We ran r2SCAN meta-GGA on MnPd3Ga2 (P4/mmm) and found that its resistivity times mean free path along worst axis is 28.9 ×10⁻¹⁶ Ω m².

When SrCuCrS3 (Cmcm) is calculated with r2SCAN meta-GGA, the shear modulus is 41.3 GPa, the Young's modulus is 104 GPa, the Poisson ratio is 0.26, the density is 4.44 g/cm³, the hydrostatic bulk modulus is 71.0 GPa and the universal anisotropy index is 0.52.

When SrSb2S4 (Cmcm) is calculated with HSE06 hybrid DFT, the theoretical least direct gap is 0.70 eV, the theoretical band gap with spin-orbit coupling is 0.56 eV and the theoretical least direct gap with spin-orbit coupling is 0.56 eV.

When NaSrMnBr5 (C2/c) is calculated with r2SCAN+U+rVV10, the field gradient Vzz (Na) is 0.85 ×10²¹ V/m², the field gradient's asymmetry (Na) is 0.72, the quadrupole coupling size (Na) is 2.13 MHz, the highest NQR line (Na) is 1.15 MHz, the field gradient Vzz (Sr) is 3.76 ×10²¹ V/m² and the field gradient's asymmetry (Sr) is 0.93.

When CsOCN (Ima2) is calculated with r2SCAN shifted to the HSE06 gap, the onset of direct absorption at 1 per μm is 6.88 eV, the theoretical onset above band gap is 0.89 eV, the onset of direct absorption at 10 per μm is 7.39 eV, the direct absorption at 589 nm is 0.00 per μm and the efficiency of an ideal solar cell 0.5 μm thick by direct absorption is 0.0 %.

When Sn3SbTe2 (Immm) is calculated with r2SCAN+rVV10, the interband ε2 (0.5 eV) is 39, the interband ε2 (0.75 eV) is 16, the interband ε2 (1 eV) is 22, the interband ε2 (1.25 eV) is 57, the interband ε2 (1.5 eV) is 82 and the interband ε2 (2 eV) is 33.

We ran HSE06 hybrid DFT on La3NiAl2O9 (P321) and found that its theoretical band gap is 0.0 eV.

We ran r2SCAN+U on Ba2UMoO6 (Fm-3m) and found that its mean Bader basin volume (Ba) is 23.2 Å³, its mean Bader basin volume (U) is 14.6 Å³, its mean Bader basin volume (Mo) is 12.0 Å³ and its mean Bader basin volume (O) is 13.6 Å³.

We ran r2SCAN meta-GGA on Sn3PS4F3 (R3) and found that its bulk over shear modulus is 1.78, its longitudinal sound speed is 2.31 km/s, its transverse sound speed is 1.31 km/s, its mean sound speed is 1.45 km/s, its Debye temperature is 146 K and its minimum lattice thermal conductivity is 0.31 W/(m K).

We ran HSE06 hybrid DFT on Pt2Bi2Te (P21/m) and found that its theoretical band gap with spin-orbit coupling is 0.00 eV.

We ran r2SCAN meta-GGA on Ta3Co (Pm-3n) and found that its states at Fermi level with spin-orbit coupling is 0.50 per eV per atom and its cohesive energy with spin-orbit coupling is 6.83 eV/atom.

When K3Pm3NpS8 (R-3m) is calculated with r2SCAN+rVV10, the energy of formation is -2.1 eV/atom.